Calculated properties

Formula, Space group, Method, Shear elastic modulus [GPa], Elastic modulus [GPa], lab value
Co3Si5P, "P-3m1, No. 164", r2SCAN, 62, 167, -
Ni2Ta4O, "Fd-3m, No. 227", r2SCAN, 115, 299, -
Li2ZnBe3B2O8, P-4, r2SCAN, 116, 291, -
3C-SiC, F-43m, r2SCAN, 203, 470, "shear modulus = 168.3 GPa (β, cubic), Young's modulus = 440 GPa (polycrystal, CVD, over 99.99% dense)"
HfAl, R-3m, r2SCAN, 98, 232, -
Ni5ZnGa2, Cmmm, r2SCAN, 87, 226, -
high tridymite (SiO2), -, r2SCAN, 58, 154, "SiO2 (amorphous, fused silica): shear modulus = 31.2 GPa (listed as c44 of the isotropic solid), Young's modulus = 72 GPa (298 K)"
CoV5Si2, "P-4m2, No. 115", r2SCAN, 124, 312, -